{"compound": "rhombohedral TiTaNb2C3", "space_group": "R3m, rhombohedral", "system": "neutral C-site vacancy (site 3 of 3), 28-atom cell, from the pure elements", "method": "DFT (r2SCAN)", "energy of formation [eV]": 0.71}
{"compound": "trigonal Sc3Cu2Zn", "space_group": "P-3m1, trigonal", "system": "neutral Zn-site vacancy, 36-atom cell, from the pure elements", "method": "r²SCAN-L", "remark": "doubtful: it includes the strain energy of another functional's geometry", "energy of formation [eV]": 1.44}